Computed values

When YPd₁₂Bi₃ (P4/mmm) is calculated with r²SCAN, the volume-normalized absorption cross section of a small nanosphere in water (400–700 nm) is 13 μm²/μm³ and the volume-normalized absorption cross section of a small nanosphere in water (700–1350 nm) is 4.2 μm²/μm³.
When Y₃Ir₂PdSn₃ (P-62m) is calculated with r²SCAN, the volume-normalized absorption cross section of a small nanosphere in water (400–700 nm) is 14 μm²/μm³ and the volume-normalized absorption cross section of a small nanosphere in water (700–1350 nm) is 4.7 μm²/μm³.
When ZrTaMo₂ (Imm2) is calculated with r²SCAN, the volume-normalized absorption cross section of a small nanosphere in water (400–700 nm) is 11 μm²/μm³ and the volume-normalized absorption cross section of a small nanosphere in water (700–1350 nm) is 4.2 μm²/μm³.
When SrAg₂GaAl (Imm2) is calculated with r²SCAN, the volume-normalized absorption cross section of a small nanosphere in water (400–700 nm) is 20 μm²/μm³ and the volume-normalized absorption cross section of a small nanosphere in water (700–1350 nm) is 5.2 μm²/μm³.
When LaMgZn2 (Fm-3m) is calculated with r²SCAN, the volume-normalized absorption cross section of a small nanosphere in water (400–700 nm) is 15 μm²/μm³ and the volume-normalized absorption cross section of a small nanosphere in water (700–1350 nm) is 4.0 μm²/μm³.
We ran r²SCAN on MoCr₃Ga₂C₂ (P3m1) and found that its volume-normalized absorption cross section of a small nanosphere in water (400–700 nm) is 12 μm²/μm³ and its volume-normalized absorption cross section of a small nanosphere in water (700–1350 nm) is 4.5 μm²/μm³.
We ran r²SCAN on ordered LaCu₂As₀.₅P₁.₅ (P-4m2) and found that its volume-normalized absorption cross section of a small nanosphere in water (400–700 nm) is 12 μm²/μm³ and its volume-normalized absorption cross section of a small nanosphere in water (700–1350 nm) is 6.8 μm²/μm³.
When Pd12GaSn3 (P4/mmm) is calculated with r²SCAN, the volume-normalized absorption cross section of a small nanosphere in water (400–700 nm) is 13 μm²/μm³ and the volume-normalized absorption cross section of a small nanosphere in water (700–1350 nm) is 2.6 μm²/μm³.
When HfRhPt₆ (P4/mmm) is calculated with r²SCAN, the volume-normalized absorption cross section of a small nanosphere in water (400–700 nm) is 11 μm²/μm³ and the volume-normalized absorption cross section of a small nanosphere in water (700–1350 nm) is 4.4 μm²/μm³.
When Sr₂MgTaO₆ (Fm-3m) is calculated with r²SCAN, the volume-normalized absorption cross section of a small nanosphere in water (400–700 nm) is 0.74 μm²/μm³ and the volume-normalized absorption cross section of a small nanosphere in water (700–1350 nm) is 16 μm²/μm³.
We ran r²SCAN on Mg4Cu2In3 (C2/m) and found that its volume-normalized absorption cross section of a small nanosphere in water (400–700 nm) is 9.3 μm²/μm³ and its volume-normalized absorption cross section of a small nanosphere in water (700–1350 nm) is 3.3 μm²/μm³.
When NbPd6Au5 (Cmmm) is calculated with r²SCAN, the volume-normalized absorption cross section of a small nanosphere in water (400–700 nm) is 12 μm²/μm³ and the volume-normalized absorption cross section of a small nanosphere in water (700–1350 nm) is 3.3 μm²/μm³.
We ran r²SCAN on Sc₃Mg₃Zn₂ (R3m) and found that its volume-normalized absorption cross section of a small nanosphere in water (400–700 nm) is 18 μm²/μm³ and its volume-normalized absorption cross section of a small nanosphere in water (700–1350 nm) is 6.6 μm²/μm³.
We ran r²SCAN on Yb₄Rh₇As₆ (Im-3m) and found that its volume-normalized absorption cross section of a small nanosphere in water (400–700 nm) is 17 μm²/μm³ and its volume-normalized absorption cross section of a small nanosphere in water (700–1350 nm) is 5.3 μm²/μm³.
When HfPtAu (P4/nmm) is calculated with r²SCAN, the volume-normalized absorption cross section of a small nanosphere in water (400–700 nm) is 7.9 μm²/μm³ and the volume-normalized absorption cross section of a small nanosphere in water (700–1350 nm) is 7.5 μm²/μm³.
When Ca₂AgZn₄Si₃ (P-4m2) is calculated with r²SCAN, the volume-normalized absorption cross section of a small nanosphere in water (400–700 nm) is 11 μm²/μm³ and the volume-normalized absorption cross section of a small nanosphere in water (700–1350 nm) is 8.2 μm²/μm³.
When Y₂AgIn₃ (P3m1) is calculated with r²SCAN, the volume-normalized absorption cross section of a small nanosphere in water (400–700 nm) is 13 μm²/μm³ and the volume-normalized absorption cross section of a small nanosphere in water (700–1350 nm) is 3.4 μm²/μm³.
When Ag2Au4Zn5 (P2/m) is calculated with r²SCAN, the volume-normalized absorption cross section of a small nanosphere in water (400–700 nm) is 17 μm²/μm³ and the volume-normalized absorption cross section of a small nanosphere in water (700–1350 nm) is 2.5 μm²/μm³.
When B2 ruthenium aluminide is calculated with r²SCAN, the volume-normalized absorption cross section of a small nanosphere in water (400–700 nm) is 28 μm²/μm³ and the volume-normalized absorption cross section of a small nanosphere in water (700–1350 nm) is 1.9 μm²/μm³.
We ran r²SCAN on TaNbS (P4/nmm) and found that its volume-normalized absorption cross section of a small nanosphere in water (400–700 nm) is 16 μm²/μm³ and its volume-normalized absorption cross section of a small nanosphere in water (700–1350 nm) is 4.4 μm²/μm³.
We ran r²SCAN on Sr₃PdIn₃Ge₂ (P-62m) and found that its volume-normalized absorption cross section of a small nanosphere in water (400–700 nm) is 17 μm²/μm³ and its volume-normalized absorption cross section of a small nanosphere in water (700–1350 nm) is 4.6 μm²/μm³.
We ran r²SCAN on Ca₂AlSi₂ (Immm) and found that its volume-normalized absorption cross section of a small nanosphere in water (400–700 nm) is 13 μm²/μm³ and its volume-normalized absorption cross section of a small nanosphere in water (700–1350 nm) is 6.0 μm²/μm³.
When Y₄AlSe₃ (Pm-3m) is calculated with r²SCAN, the volume-normalized absorption cross section of a small nanosphere in water (400–700 nm) is 26 μm²/μm³ and the volume-normalized absorption cross section of a small nanosphere in water (700–1350 nm) is 9.9 μm²/μm³.
We ran r²SCAN on cubic Laves phase Au₂Pb and found that its volume-normalized absorption cross section of a small nanosphere in water (400–700 nm) is 15 μm²/μm³ and its volume-normalized absorption cross section of a small nanosphere in water (700–1350 nm) is 3.7 μm²/μm³.
We ran r²SCAN on La2Pd4InAs3 (P-4m2) and found that its volume-normalized absorption cross section of a small nanosphere in water (400–700 nm) is 18 μm²/μm³ and its volume-normalized absorption cross section of a small nanosphere in water (700–1350 nm) is 7.7 μm²/μm³.
When Y₂RhGa₃ (Cm) is calculated with r²SCAN, the volume-normalized absorption cross section of a small nanosphere in water (400–700 nm) is 17 μm²/μm³ and the volume-normalized absorption cross section of a small nanosphere in water (700–1350 nm) is 5.3 μm²/μm³.
We ran r²SCAN on Li₂Sn₅ (P4/mbm) and found that its volume-normalized absorption cross section of a small nanosphere in water (400–700 nm) is 5.7 μm²/μm³ and its volume-normalized absorption cross section of a small nanosphere in water (700–1350 nm) is 1.5 μm²/μm³.
We ran r²SCAN on WCr (Imma) and found that its volume-normalized absorption cross section of a small nanosphere in water (400–700 nm) is 8.6 μm²/μm³ and its volume-normalized absorption cross section of a small nanosphere in water (700–1350 nm) is 3.0 μm²/μm³.
When Ti₄NbIr₃ (Pmmm) is calculated with r²SCAN, the volume-normalized absorption cross section of a small nanosphere in water (400–700 nm) is 11 μm²/μm³ and the volume-normalized absorption cross section of a small nanosphere in water (700–1350 nm) is 3.1 μm²/μm³.
When Ir₂TaIn (P4/mmm) is calculated with r²SCAN, the volume-normalized absorption cross section of a small nanosphere in water (400–700 nm) is 13 μm²/μm³ and the volume-normalized absorption cross section of a small nanosphere in water (700–1350 nm) is 5.5 μm²/μm³.
When SrPt2ZnSi2 (P-3m1) is calculated with r²SCAN, the volume-normalized absorption cross section of a small nanosphere in water (400–700 nm) is 25 μm²/μm³ and the volume-normalized absorption cross section of a small nanosphere in water (700–1350 nm) is 3.3 μm²/μm³.
We ran r²SCAN on MgZn₄Sn (F-43m) and found that its volume-normalized absorption cross section of a small nanosphere in water (400–700 nm) is 3.8 μm²/μm³ and its volume-normalized absorption cross section of a small nanosphere in water (700–1350 nm) is 0.97 μm²/μm³.